DFT results

Calculations on the F_O substitutional defect in the TiN(001)/m-HfO₂(010)/TiN(001) heterostructure with 7.5 O/nm² in excess (site in the monoclinic-phase HfO₂ film with 3 Hf bonds, 7.4 Å from the electrode's outermost plane at interface 1, 9.4×10¹³ cm⁻²) with r²SCAN (remark: one site in one model; not checked against measurements) yield a ΔEf at the gate-electrode Fermi level, F₂ and O₂ molecules as references of -0.35 eV.